First-principles data

* a free-standing (211) film of 5 cation layers cut from antipolar orthorhombic (Pbca) ZrO2, indexed on a 10.1 × 5.3 × 5.1 Å cell, at +3% biaxial strain, bare: r2SCAN on r2SCAN+rVV10 geometries (remark: not checked against measurements) surface formation energy (mean of both faces, relative to the equally strained crystal) 1.31 J/m², ΔE vs. unstrained bulk m-phase (P21/c) 492.1 meV per cation, E_rel of the parent bulk at equal strain (ref. unstrained bulk m-phase, P21/c) 97.4 meV per cation, vacuum-level difference ΔE_vac between the two sides (absolute value) 0.00 eV
* titanium monosilicide (#62), (210) facet, outer planes as cut: Si2/Ti2/Ti2/Si2 at depths of 0.0/0.1/0.6/0.8 Å, axes: 6.5 × 3.6 × 5.0 Å: rev-vdW-DF2 (remark: not checked against measurements) surface formation energy 1.76 J/m²